Computed values

Formula & Space group & Case & Functional & Remark & Result \\
\hline
bond cleavage in WF$_6$* forming WF$_5$* + F* on Si-terminated tetragonal WSi$_2$(112) after preadsorption of 14.5 F atoms nm⁻² & - & surface cell area 1.24 nm² & r²SCAN+rVV10//rev-vdW-DF2 & the same calculation in rev-vdW-DF2 missed its lab check on clean surfaces' barriers; the barrier may be too high, as the path starts above the reactants' lowest state; the surface itself rearranges; counts from the reactant's rearranged layer; the top may be too high, as its layer is in a higher form than the reactant's; may include a further rebuilding of the surface; no saddle, and the path may rise further & peak energy of the proposed reaction pathway with respect to the gaseous reactant 0.84 eV \\
gaseous CoCl2(NH2) & - & name: amidodichlorocobalt & G0W0@ωB97X-D3(BJ)//ωB97X-D3(BJ) & not checked against measurements & binding energy of occupied level 19, counted from the highest, with levels of like energy grouped 15.2 eV; binding energy of occupied level 20, counted from the highest, with levels of like energy grouped 15.6 eV; binding energy of occupied level 21, counted from the highest, with levels of like energy grouped 16.7 eV; binding energy of occupied level 22, counted from the highest, with levels of like energy grouped 17.8 eV; binding energy of occupied level 23, counted from the highest, with levels of like energy grouped 18.1 eV; binding energy of occupied level 24, counted from the highest, with levels of like energy grouped 24.4 eV \\
the reaction Ru(cyclo[C(CHCH3)CHCHCHCH])* → Ru* + cyclo[C(CHCH3)CHCHCHCH]* on Ru(10-11) & - & - & harmonic transition-state theory on optB88-vdW//rev-vdW-DF2 & the same calculation in rev-vdW-DF2 missed its lab check on barriers; an adsorbate's ring lies on the surface, and has nearly left its metal & 200 °C forward rate constant, log10(k/s⁻¹) 9.4; 300 °C forward rate constant, log10(k/s⁻¹) 10.0; 400 °C forward rate constant, log10(k/s⁻¹) 10.4 \\
additional silver atom in the amorphous Zn$_2$SiO$_4$ matrix & - & charge: +1, configurational average over supercells & DD-PBE0 on r²SCAN geometries & not checked against measurements; a learned potential made the glass & E$_m$ (10 Å, from lowest-energy site) 1.92 eV \\
wurtzite GaN & P63mc & Be on Ga's site next to Fe on Ga's site, charge -1, spin 5/2, about C1 symmetry, nucleus: Ga with 4 N at 1.94 to 1.96 Å, 3.24 Å from the atom with the most spin & PBEsol on HSE06 geometries & the isotropic part lacks core polarization & isotropic hyperfine parameter a(⁶⁹Ga) 10.9 MHz; dipolar hyperfine coupling T(⁶⁹Ga) (A∥ = A$_{iso}$ + 2T) 1.06 MHz \\
Ga vacancy (V_Ga) near the heterojunction of pseudomorphic Al$_{0.25}$Ga$_{0.75}$N with GaN(0001) & - & Al$_{0.25}$Ga$_{0.75}$N side, 1.6 Å from interface 1, adjacent GaN (0001) with Ga polarity, 4 N bonded site & HSE06 & one site in one model; one charge is only metastable; the defect moves or rebonds away from this site; this method missed its lab check & vertical charge transition level above the GaN VBM (charge +4 → +3) 0.71 eV; E(q = +3, geometry of q = +4) − E(q = +3, relaxed geometry) 0.72 eV; offset ΔQ of the potential energy minima in the configuration coordinate diagram, +4/+3 1.9 amu^½ Å \\
second transition state in the aqueous cleavage of the Ti-N bond of Ti(OH)3-NHTi(OH)3 (a cluster model of the oxidised surface of a nitride of Ti) by two HF & - & 3 further explicit waters, etchant at 1 mol/L, its parts already together, a path on which the metal first binds the new group; at this point: Ti-F forms & B3LYP-D4/C-PCM & - & magnitude of the imaginary frequency ν‡ 102 cm^-1 \\
monoclinic Ga$_2$O$_3$ & - & Ga-site Mo (MoGa), charge +1, spin 1, on the Ga site with 6 O at a mean 2.00 Å, about C1 symmetry, nucleus: Ga with 6 O at 1.92 to 2.13 Å, 3.16 Å from the atom with the most spin & DD-PBE0 on HSE06 geometries & the isotropic part lacks core polarization & isotropic hyperfine parameter a(⁶⁹Ga) 46.2 MHz; dipolar hyperfine coupling T(⁶⁹Ga) (A∥ = A$_{iso}$ + 2T) 1.24 MHz \\
reaction Si(OH)$_3$-SiH(SiH$_3$)$_2$ + HF (Si-Si cleavage, aqueous, Si cluster model) & - & plus 3 explicit H2O, etchant conc. 1 M, proceeding associatively & PBE0-D3(BJ)/SMD//B3LYP-D4 & this method missed its lab check; the change with temperature is unreliable & per-bond log10 TST rate (rate in s⁻¹) for 1 M etchant at T = 80 °C 2.3 \\
amorphous In-Ga-Zn oxide (In:Ga:Zn = 2:3:1) & - & O atom (neighbours Ga at 1.93 Å (which has 4 O), In at 2.16 Å (6 O), In at 2.18 Å (5 O), In at 2.41 Å (6 O)), defect-free, quenched sample 2, 1 eV broadening, energy scale calibrated to ZnO's measured peak & r²SCAN with a full core hole & not checked against measurements; a learned potential made the glass & maximum cross-section σ$_{max}$ of the 1st of 2 O K-edge absorption peaks 1.23 Mb; absolute height of the 2nd of 2 peaks in the oxygen K-edge absorption spectrum 0.76 Mb \\
Al$_2$Pt & Fm$\bar{3}$m, #225 & Pt randomly substituted for Al, defect-to-lattice-site ratio 5.8:100, corresponding to 9% of the aluminum positions & PBEsol & - & typical nearest-neighbor distance d(Pt–Pt) 2.69 Å; typical interatomic distance from platinum to the closest aluminum atom 2.53 Å; typical nearest-neighbor distance d(Al–Al) 2.91 Å \\
amorphous In-Ga-Zn-O (In:Ga:Zn = 4:2:3) & - & O atom (neighbours In at 2.10 Å (which has 5 O), In at 2.15 Å (5 O), In at 2.21 Å (5 O), In at 2.52 Å (6 O); 2.56 Å from the defect) at an O vacancy (charge 0; the missing O was bonded to 3 In; nearest metals In at 1.5 Å, In at 2.1 Å, In at 2.5 Å, Zn at 2.8 Å and Zn at 3.3 Å), broadening width 1 eV, energies corrected to reproduce the experimental peak in ZnO & r²SCAN with a full core hole & such values missed their lab check; a learned potential made the glass & O K-edge onset energy (σ = 0.25 Mb) 530.71 eV; centroid energy of the O K-edge absorption spectrum between 528 and 548 eV 538.43 eV; O K-edge XAS peak position (1st of 4 peaks) 533.2 eV; O K-edge absorption peak energy (2nd of 4 peaks) 535.0 eV; energy of the 3rd of 4 absorption maxima at the oxygen K edge 540.2 eV; E$_{peak}$ (O K-edge XAS, peak 4 of 4) 545.9 eV \\
cubic rocksalt (B1) Zn$_{0.67}$Mg$_{0.33}$O doped with lanthanum on 12.5% of the cation sites, charge-balanced by vacancies on 6.25% of the cation sites & - & zero stress, one Zn$_{23}$Mg$_{16}$La$_6$O$_{48}$ special quasirandom structure (SQS) & PBEsol & not checked against measurements & a lattice parameter 4.416 Å \\
TaSi2 & P6222 & free-standing 0.58 nm diameter [10-10] nanowire, 15 atoms per repeat, as Ta5Si10, 300 K, current along the wire & RPBE on rescaled r²SCAN geometries & not checked against measurements; partly reconstructed from the ideal cut & ballistic-limit conductance (chemical potential shift Δμ = -0.2 eV) 0.994 G₀; ballistic-limit conductance (chemical potential shift Δμ = -0.1 eV) 1.05 G₀; ballistic-limit conductance (chemical potential shift Δμ = +0.1 eV) 1.99 G₀; ballistic-limit conductance (chemical potential shift Δμ = +0.2 eV) 1.98 G₀ \\
initially bare rutile GeO2(110), after adsorbing 5.6 HF per nm² & - & removal of one surface atom as GeF4(g), 1.07 nm² cell & RPBE//r²SCAN+rVV10 & not checked against measurements; an upper bound; sensitive to the slab's thickness & E$_{removal}$ (easiest site found, any ligands from the surface) 1.94 eV \\
W-for-Si substitution at the CSL interface of tetragonal WSi$_2$(110) and WC-type TaN(0001) (Ta-terminated) & - & 1 antisite/0.71 nm², 4:9 surface-cell match, twist angle 0.2°, strain in TaN of 3.1% and 2.3% & r2SCAN & not checked against measurements; an idealized interface, with no sites tried inside the TaN; the host has moments that may be an artifact; the conductor would break within itself first & free-surface segregation energy from a substitutional site in bulk WSi2 (negative if bound) (antisite atom on the TaN fracture surface) -1.20 eV \\
bare Rh(111) & - & band of the up-and-down vibration of H bonded to three Rh (one mode per cell) at the reacting site after the step N2H4 → NHNH2* + H* (N2H4 dissociates at a bond to H), 1.0 nm² cell & rev-vdW-DF2 & such values missed their lab check in r2SCAN+rVV10; the product may have lower forms & harmonic frequency 1097 cm^-1 \\
Cl-for-O substitution in amorphous In-Zn oxide with 5 In to every 1 Zn & - & on O site, pre-defect bond distances to Zn/In/In = 1.93/2.10/2.14 Å & HISS & a learned potential made the glass; not checked against measurements; one site in one model; a lower form exists & Fermi level, counted upwards from the conduction band minimum, at which the ion takes two electrons and parts into a neutral O vacancy and a distant ion (charge +1) 0.48 eV \\
HCHO* dissociation to CH$_2$* and O* on the PhEt-covered Mo(110) surface (1.7 PhEt/nm²) & - & 1.75 nm² cell, PhEt: ethylbenzene & RPBE//rev-vdW-DF2 & the search may have missed a lower arrangement of the layer & E$_{TS}$ − E$_{IS}$, with the adsorbed reactant as initial state 0.61 eV; reverse reaction barrier with respect to separately adsorbed products 2.18 eV \\
clean Si(001)-(2×1) surface & - & band of the bend of GeH bonded to three Si (2 modes per cell) at the reacting site after the step NH3(g) → NH2* + H* (at neighbouring atoms of two dimers in one row (bare Ge and bare Ge)), cell area 2.4 nm² & r²SCAN+rVV10 & not checked against measurements; the product may have lower forms & integrated IR absorption intensity per cell, polarised along the surface normal 0.2 km/mol \\
H-elimination step cyclo[CH(SiH)CHCHCHCH]* → cyclo[CH(Si)CHCHCHCH]* + H* on a Ti$_5$Si$_3$(0001) slab with Si/Ti termination & - & - & RPBE//rev-vdW-DF2 & not checked against measurements; the program warned about an electronic state & reaction energy for separately adsorbed reactants and products -0.83 eV \\
tetragonal P42/nmc phase of Hf$_{0.5}$Zr$_{0.5}$O$_2$ with sulfur on 1.56% of the anion sites & - & zero stress, one Hf$_{16}$Zr$_{16}$O$_{63}$S special quasirandom structure (SQS) & PBEsol & the same calculation in r2SCAN+rVV10 missed its lab check; the tetragonal cell is distorted, and is tetragonal only on average; linear only in small fields; functionals disagree widely; the atoms moved further after the cell was relaxed, which leaves some stress & mean static relative permittivity at constant strain 43.0; lowest principal static κ at fixed strain 20.7; intermediate principal static κ at fixed strain 50.7; maximum principal value of the clamped static dielectric tensor (constant strain) 57.4 \\
the gas-phase silylation ReF6 + SiHCl3 → Re(SiCl3)F5 + HF & - & - & ωB97X-D3(BJ) & - & new Re–Si bond length in the first product 2.50 Å; MBO of the newly formed Re–Si bond in product 1 0.88; Re Hirshfeld charge (first product) 0.72 e; r_H–F (new bond in product 2) 0.93 Å; Mayer's bond order for the new hydrogen-fluorine bond in the second-listed product 0.97 \\
the gas-phase ligand exchange RuOF4 + GeH4 → RuH(O)F3 + GeH3F & - & - & ωB97X-D3(BJ) & - & r_Ge–F (new bond in product 2) 1.75 Å; Mayer's bond order for the new germanium-fluorine bond in the second-listed product 0.92; Hirshfeld charge on Ge in the second product 0.41 e \\